Simulation summary

When the gas-phase dissociation AlCl2(SH) → AlCl(SH) + Cl is calculated with B2GP-PLYP-D3(BJ)//ωB97X-D3(BJ) (remark: not checked against measurements), the D_0 is 4.91 eV.
When the gas-phase dissociation Ir(C5Me5)(CO) → Ir(CO) + C5Me5 is calculated with PBE0-D3(BJ)//ωB97X-D3(BJ) (remark: not checked against measurements; a ground state's spin is unsure), the D_0 is 3.30 eV.